DFT results

Ge1 Hf2 Te2 [No. 165] by r²SCAN+rVV10 → ρ 8.55 g cm⁻³, energy above the convex hull of competing phases 29 meV per atom, atomization energy per atom 5.34 eV per atom, total DOS at the Fermi energy 0.26 per eV per atom
Na3 O4 V1 [No. 2] by r2SCAN → ρ 2.90 g cm⁻³, energy above the convex hull of competing phases 8 meV per atom, atomization energy per atom 4.74 eV per atom; vs experiment: Na3 O4 V1 (cubic): density = 2.722 g/cm³
O22 P6 Pb1 Sb2 [No. 148] by r²SCAN+rVV10 → ρ 4.06 g cm⁻³, energy above the convex hull of competing phases 36 meV per atom, atomization energy per atom 4.99 eV per atom
La4 Pd2 Te8 Th1 [No. 4] by r²SCAN+rVV10 → ρ 7.17 g cm⁻³, energy above the convex hull of competing phases 16 meV per atom, atomization energy per atom 5.05 eV per atom
Al1 Be1 Cu2 Li1 Te4 [No. 62] by r2SCAN → ρ 5.39 g cm⁻³, energy above the convex hull of competing phases 67 meV per atom, atomization energy per atom 3.31 eV per atom
MgGa2Hf2Se8 [P-3m1] by r²SCAN+rVV10 → ρ 5.97 g cm⁻³, energy above the convex hull of competing phases 14 meV per atom, atomization energy per atom 4.49 eV per atom
As7 At1 Cu24 S32 [No. 8] by r²SCANh → ρ 4.64 g cm⁻³
Ca3 Cr2 O12 Si3 [No. 230] by r²SCAN+U → ρ 3.84 g cm⁻³; vs experiment: density = 3.77 g/cm³ (uvarovite)
Y3InAs2Te2 [P63/mmc] by r2SCAN → ρ 5.70 g cm⁻³, energy above the convex hull of competing phases 29 meV per atom, atomization energy per atom 4.60 eV per atom, total DOS at the Fermi energy 0.10 per eV per atom
B3 F3 S3 [No. 176] by optB86b-vdW → ρ 1.72 g cm⁻³
Pt2Bi5 [C2/c] by r²SCAN+rVV10 → ρ 12.62 g cm⁻³, energy above the convex hull of competing phases 53 meV per atom, atomization energy per atom 3.75 eV per atom, total DOS at the Fermi energy 0.45 per eV per atom
As1 Ca16 La7 O48 Sb8 [No. 1] by r²SCANh → ρ 5.19 g cm⁻³, energy above the convex hull of competing phases 83 meV per atom